Calculated properties

1. amorphous Zr61Ta33Nb6 oxide: r²SCAN+rVV10 (remark: a learned potential made the glass) mass density ρm 6.310 g/cm3, Young modulus 115.157 GPa, average cation coordination 6.280, avg. bond length 2.080 angstrom, formation energy -3.379 eV per atom
2. amorphous Ge0.11Si0.1Te0.79: a learned potential ρ_mass 5.126 g/cm3, total atomic number density 27.661 atoms/nm³, average coordination number Z 2.561
3. amorphous Ni0.46Fe0.38B0.16: r2SCAN meta-GGA (remark: a learned potential made the glass; some cells are partly ordered) harmonic lattice specific heat CV at 100 K 0.238 kJ/(kg K), harmonic lattice specific heat CV at 150 K 0.330 kJ/(kg K), harmonic lattice specific heat CV at 200 K 0.384 kJ/(kg K), harmonic lattice specific heat CV at 250 K 0.416 kJ/(kg K), harmonic lattice specific heat CV at 300 K 0.438 kJ/(kg K), harmonic lattice specific heat CV at 400 K 0.462 kJ/(kg K)
4. amorphous Al–Hf–O (25 at.% Al, 12.5 at.% Hf and 62.5 at.% O), titanium replacing aluminum (Ti(Al)), mean of the individual site values: HSE06 hybrid DFT (remark: this method failed its lab check; a learned potential made the glass) trap level Et − Ev (+/0) 3.58 eV, trap depth Ec − Et (+/0) 2.16 eV, trap level Et − Ev (0/-) 5.17 eV, trap depth Ec − Et (0/-) 0.56 eV